{"compound": "InGaZnO₄ (amorphous, quench rate = 270 K/ps)", "system": "O atom (bonded to 1 In and 2 Ga; 3.43 Å from the defect) at an O vacancy (charge +2; the missing O was bonded to 2 In and 1 Ga; nearest metals In at 2.6 Å, In at 2.6 Å, Zn at 2.8 Å, In at 2.9 Å and Ga at 3.1 Å)", "method": "HSE06 on r2SCAN geometries", "remark": "such values missed their lab check; a learned potential made the glass", "quadrupole coupling C_Q of ¹⁷O [MHz]": 4.76}
{"compound": "methylated a-SiO₂ (SiOCH model) with 2.8 Si-CH₃ and 1.4 OH per nm²", "system": "reaction Ru(tmm)(CO)3 → Ru(tmm)(CO)2* + CO (Ru(tmm)(CO)3 = tricarbonyl(trimethylenemethane)ruthenium) at a full inhibitor layer of butyltrihydroxysilane (bound by Si(nBu)(OH)3 → SiC4H11O3* + H*; 2.8 per nm²), 1.45 nm² cell", "method": "r2SCAN+rVV10", "remark": "a surface atom is drawn up, over an unknown barrier; an unconfirmed saddle; one patch of a glass that a learned potential made; the slab may have a lower form", "Bader charge of the reacting O atom at the transition state [e]": -1.68, "Bader charge of the reacting Ru atom at the transition state [e]": 0.83, "Bader charge of the reacting C atom at the transition state [e]": 1.18}
{"compound": "baddeleyite-type HfO₂", "system": "Cu replacing Hf, charge +1, spin 1, about C1 symmetry, nucleus: O with 1 Cu at 1.80 Å and 2 Hf at 2.08 to 2.20 Å, 2.62 Å from the atom with the most spin", "method": "HSE06", "remark": "a lower, rearranged state exists; the ground state is unsure", "principal ¹⁷O hyperfine value (smallest in size) [MHz]": 0.41, "principal ¹⁷O hyperfine value (middle in size) [MHz]": 3.71, "principal ¹⁷O hyperfine value (largest in size) [MHz]": -9.79, "core-polarization part of the isotropic ¹⁷O hyperfine coupling [MHz]": 2.91}
{"compound": "MoCl₅/Ru(0001), clean surface", "system": "coverage 0.99 per nm², intact", "method": "rev-vdW-DF2", "shortest bond from adsorbate Mo to surface Ru [Å]": 2.46}
{"compound": "Si(100)-(2×1)-H phase with all dimers doubly occupied as H–Si–Si–H", "system": "band of the Si-H stretch of SiH bonded to three Si (one mode per cell) at the reacting site before the step Si-H* + HfCl4 → Si-HfCl3* + HCl, 1.2 nm² cell", "method": "rev-vdW-DF2", "harmonic wavenumber [cm-1]": 2081}
{"compound": "gaseous Si(CH2Ph)F3", "system": "name: (benzyl)trifluorosilane", "method": "ωB97M-V//ωB97X-D3(BJ)", "remark": "the ion is at best metastable", "adiabatic electron affinity [eV]": -0.64}